Simulation summary

Calculations on I4₁/a SrZnF₄ (001) covered by Im3̄m Li (100) with r2SCAN+rVV10 (remark: this method failed a lab check: work of separation) yield a work of separation per unit area of 1.27 J m-2.
Calculations on F4̄3m AlSb (110) covered by Pm3̄m VRh₃ (110) with r2SCAN+rVV10 yield a shortest interatomic distance across the interface of 2.33 angstrom and a dipole potential step across the interface of -0.36 eV.